r2SCAN+rVV10 gives monoclinic NaCuO$_{2}$ (C2/m) a computed energy band gap of 0.80 eV.

r²SCAN gives the (10$\bar{1}$1) surface plane of hexagonal Tb$_{3}$CuSnS$_{7}$ (P6$_{3}$) (remark: perhaps lowered by a distortion) a γ$_{surf}$ of 0.83 J m⁻².

r2SCAN+rVV10 predicts that rhombohedral Ca$_{3}$Sn$_{4}$Se$_{7}$ (R$\bar{3}$m) has a heat of formation of -1.20 eV atom⁻¹.

HSE06 defect energies with mass action predicts that WSe2 with 40% WS2, doped with 10^19.5 cm⁻³ Nb, grown at 700 °C with anion share 0.8 (remark: in holes, at the solubility limit) has a log10 of the doping limit in cm⁻³ of 20.42.

r²SCAN predicts that monoclinic La$_{4}$Gd$_{2}$O$_{9}$ (C2/m) has a computed E$_{g}$ (direct) of 3.86 eV.

ΔSCF with r2SCAN (spin-purified singlet) gives carbon-doped hBN (C replacing B at (0,0), (1,0), (2,0) and N at (-1,-1), (0,0), (1,-1)) subjected to (−1, −1)% strain a 0–0 transition energy of 1.784 eV.

r²SCAN gives Ru2ZrSn (Fm-3m) an atomic volume of 16.6 Å3/atom.

r²SCAN gives the (100) surface plane of tetragonal CaNiPtSi$_{2}$ (I4mm) (non-spin-polarized) a γ$_{surf}$ of 1.29 J m⁻².

r²SCAN gives tetragonal TbRu2Ge2 (I4/mmm) a heat of formation of -0.72 eV atom⁻¹.

PBE predicts that tetragonal BaAl$_{2}$ (P4/nmm) has a crystal density of 3.61 g/cm3, a formation energy ΔE$_{cp}$ relative to the most competing phases of -1 meV atom⁻¹, an E$_{coh}$ of 3.17 eV atom⁻¹ and a total density of states (TDOS) at E$_{F}$ of 0.31 per eV per atom.

r²SCAN predicts that orthorhombic BaAlO(BO$_{3}$) (Pccn) has a magnetic moment per atom of 0.00 μB/atom.

r2SCAN+rVV10 gives rhombohedral PIBr$_{4}$ (R$\bar{3}$m) a heat of formation of -0.25 eV atom⁻¹.